Calculated properties

| Crystal | Symmetry | Functional | Result |
|---|---|---|---|
| AgBO₄Zn₂ | Pc, no. 7 | r2SCANh | high-frequency dielectric constant 4.00; lowest Γ-point optical vibrational wavenumber 65 cm⁻¹; highest zone-centre vibrational frequency including the LO shift 1012 cm⁻¹ |
| warwickite BMgO₄Sc | - | r²SCAN | high-frequency dielectric constant 3.28; lowest Γ-point optical vibrational wavenumber 102 cm⁻¹; highest zone-centre vibrational frequency including the LO shift 1428 cm⁻¹ |
| FeNi₂O₆Sb | R3, no. 146 | HSE06, on the structure from r2SCAN+U | high-frequency dielectric constant 4.75 |
| Gd₂Mo₃O₁₂ | P4̄2₁m, no. 113 | HSE06, on the structure from r2SCAN | high-frequency dielectric constant 3.13 |
| MgZnO2 | R-3m | HSE | high-frequency dielectric constant 3.58; lowest Γ-point optical vibrational wavenumber 167 cm⁻¹; highest zone-centre vibrational frequency including the LO shift 663 cm⁻¹ |
| AlO₄V | P1̄, no. 2 | r2SCAN+U | high-frequency dielectric constant 3.61; lowest optical phonon frequency 100 cm⁻¹; highest zone-centre vibrational frequency including the LO shift 1084 cm⁻¹; greatest of the three principal refractive indices 1.91; largest principal Born effective charge of V 4.13 e |
| O₄Sc₂Zn spinel | - | r2SCANh | high-frequency dielectric constant 3.92; lowest Γ-point optical vibrational wavenumber 121 cm⁻¹; highest zone-centre vibrational frequency including the LO shift 687 cm⁻¹ |
| Na2Ti6O13 | C2/m | r2SCANh | high-frequency dielectric constant 4.50; lowest Γ-point optical vibrational wavenumber 59 cm⁻¹; highest zone-centre vibrational frequency including the LO shift 1024 cm⁻¹ |
| X1-La₂O₅Si | - | r²SCAN | high-frequency dielectric constant 3.63; lowest Γ-point optical vibrational wavenumber 83 cm⁻¹; highest zone-centre vibrational frequency including the LO shift 1024 cm⁻¹ |
| LiO₂Ta | P6₃/mmc, no. 194 | r2SCANh | high-frequency dielectric constant 7.18; lowest Γ-point optical vibrational wavenumber 55 cm⁻¹; highest zone-centre vibrational frequency including the LO shift 732 cm⁻¹ |
| Ag₂Al₂S₃Se | C2, no. 5 | B3LYP | high-frequency dielectric constant 5.09; lowest Γ-point optical vibrational wavenumber 43 cm⁻¹; highest zone-centre vibrational frequency including the LO shift 470 cm⁻¹ |
| Al₂GeN₄Zn | Pmn2₁, no. 31 | r2SCANh | high-frequency dielectric constant 4.61; lowest Γ-point optical vibrational wavenumber 143 cm⁻¹; highest zone-centre vibrational frequency including the LO shift 885 cm⁻¹ |